Calculated properties

Compound; Space group; Method; Formation energy per atom [eV/atom]; experiment
sodium hydroselenide; R3m, no. 160; DFT-LDA; -0.62; NaHSe (phase not stated): formation enthalpy = -27.8 kcal/mol (298 K)
CdTa2Cl6; C2/m, no. 12; rVV10; -1.17; -
Nb3C2P; P63/mmc, no. 194; DFT (PBEsol); -0.77; -
ordered CdS0.25Se0.5Te0.25; I-42m, no. 121; HSE06 hybrid DFT; -0.72; -